Computed values

With r2SCAN, we obtain for scandium niobate (ScNbO4) (I-4m2, no. 119) a net magnetization of 0.0 Bohr magnetons per atom.
Calculations on O3-type sodium cobalt oxide with HSE06 yield a net magnetization of 0.0 Bohr magnetons per atom.
Calculations on barium hydride (BaH2) (Fm-3m, no. 225) with HSE06 yield a calculated minimum direct band gap of 3.12 eV.
With r2SCAN, we obtain for Sc5CN4 (I4/m, no. 87) an elongation of the equilibrium crystal habit of 1.06, an equilibrium crystal shape (ECS) flatness of 1, a proportion of the equilibrium particle surface occupied by the dominant facet type of 68 %, a mean specific surface energy of the Wulff polyhedron of 1.36 J/m², a formation energy ΔE_f for a 5 nm crystallite of -1.616 eV/atom and a sphericity (Wulff construction) of 0.81.
With r2SCAN+rVV10, we obtain for a neutral cadmium monovacancy in Cd3I5 (P-3m1, no. 164) a net magnetic moment of the vacancy supercell relative to the pristine supercell of 0.00 μB.
With HSE06, we obtain for CsIn2Al2Sb3Te2 (P-4m2, no. 115) a calculated minimum direct band gap of 1.19 eV and a calculated band gap with SOC of 0.95 eV.
Calculations on KBiO2 (C2/c, no. 15) with HSE06 yield a net magnetization of 0.0 Bohr magnetons per atom.
Calculations on zinc aluminate spinel with G0W0 with spin-orbit coupling yield a calculated energy band gap of 7.2 eV.
Calculations on CdIn4P4S (R3m, no. 160) with HSE06+D3 yield a net magnetization of 0.0 Bohr magnetons per atom.
With r2SCAN, we obtain for Pd5Pb (C2/m, no. 12) a calculated density of 12.58 g/cm³, a decomposition energy ΔE_d (compound minus competing phases) of 42 meV atom⁻¹, a cohesive energy of the solid of 4.06 eV/atom and an electronic DOS g(E_F) of 0.68 per eV per atom.
Calculations on Y(NH2)3 (R-3) with an estimate of Ce³⁺'s light (r2SCAN+U ΔSCF and a learned potential's force constants, scaled to measurement) yield a predicted energy of the 5d–4f luminescence of Ce³⁺ of 2.66 eV.
Calculations on Rh3Te8 (R-3, no. 148) with r2SCAN+rVV10 yield a cell volume per atom of 25 Å³ per atom.
Calculations on Y3Co8Ge (P6_3/mmc, no. 194) (compare: mixture) with LDA yield a V_LDA of 13.40 Å³ per atom, an E_form calculated within the LDA of -0.301 eV/atom and a highest LDA on-site magnetic moment of 0.56 μB.
With r2SCAN, we obtain for W4(N2H)(N3)23 (P1, no. 1) an ε_∞ (r2SCAN) of 3.36.
Calculations on VW (Fd-3m, no. 227) with r2SCAN yield a bulk modulus B_0 of 255 GPa.
With r2SCAN, we obtain for Y2AlVO6 (P2_1/c, no. 14) an E_form of -3.5 eV/atom.